SrAgSi3 (I4mm); r2SCAN (remark: without LO-TO splitting); top optical phonon 356 cm⁻¹
CaYAu2Ge2 (P-3m1); PBEsol (remark: without LO-TO splitting); top optical phonon 203 cm⁻¹
SnZr3STe7 (P3m1, no. 156); rVV10 (remark: without LO-TO splitting); top optical phonon 251 cm⁻¹
CaZrN2 (R-3m, no. 166); SevenNet-0 (machine-learned potential) (remark: without LO-TO splitting); top optical phonon 565 cm⁻¹
Ga2Al2P3Sb (C2), at 6 GPa; HSE06 (remark: without LO-TO splitting); top optical phonon 481 cm⁻¹
CSi3 (P-6m2, no. 187); PET-OMat-S (machine-learned potential) (remark: without LO-TO splitting); top optical phonon 753 cm⁻¹
Y2IrSi (Amm2); r2SCAN (remark: without LO-TO splitting); top optical phonon 327 cm⁻¹
Ba3GeO5 (P-43m); r²SCAN+D3(BJ)-ATM (remark: without LO-TO splitting); top optical phonon 750 cm⁻¹